Ca₄MnO₅ [R3̄m], transition: Néel by r2SCAN+U fit to orders → Weiss temperature θ from a fit to spin-configuration energies -170 K, magnon band width W_mag (fit to spin configurations) 16 meV, spin-wave velocity vsw from exchange constants fitted to different magnetic orders 4.9 km s⁻¹
TlNiCl3 [Pm-3m], transition: Néel by r2SCAN+U fit to orders → Weiss temperature θ from a fit to spin-configuration energies -579 K, magnon band width W_mag (fit to spin configurations) 125 meV, spin-wave velocity vsw from exchange constants fitted to different magnetic orders 52.9 km s⁻¹